Formula, System, Theory, Remark, "Infrared intensity (per cell, summed over both in-plane directions) [km/mol]"
(101)-oriented alpha-cristobalite SiO₂ with 4.9 Q3 Si-OH surface sites per nm², "band of the rock of CH3 bonded to Si (the 3rd highest in wavenumber of 3 such; one mode per cell) at the reacting site before the step O-SiMe3* + ZnEt2 → O-ZnEt* + SiMe3Et (earlier: SiMe3(NMe2) binds at O-H and loses NMe2 as HNMe2), 1.6 nm² cell", PBEsol, "not checked against measurements; less sure, as it couples to atoms that were held; rough, from few k-points", 1.4